[r2SCAN+rVV10] TmAu(111) [Pm-3m] deposited on As(0001) [R-3m]: work of separation (WoS) = 2.12 J/m2, shortest nearest-neighbor distance across the interface = 2.68 Å, ΔΦ (film relative to the substrate) = -1.72 eV
[r2SCAN+rVV10] BaTiO3(11-20) [R3m] deposited on Ba2ZrO4(001) [I4/mmm]: work of separation (WoS) = 0.629 J/m2, shortest nearest-neighbor distance across the interface = 2.63 Å, interfacial dipole energy = 0.967 eV
[r2SCAN+rVV10] YSi2(10-10) [P6/mmm] deposited on SrHfO3(010) [Pnma] (remark: this method failed a lab check: work of separation): work of separation (WoS) = 1.25 J/m2
[r2SCAN+rVV10] Pm-3m SrTl(110) on P-3m1 Sm2O2Se(01-11) (remark: this method failed a lab check: work of separation): work of separation (WoS) = 0.845 J/m2